{"formula": "K6H2Cl3F", "sg": "C2/m", "xc": "r2SCAN+rVV10", "mean Bader basin volume V_Bader of K [Å^3]": 21.9, "mean Bader basin volume V_Bader of H [Å^3]": 21.5, "mean Bader basin volume V_Bader of Cl [Å^3]": 36.6, "mean Bader basin volume V_Bader of F [Å^3]": 20.8}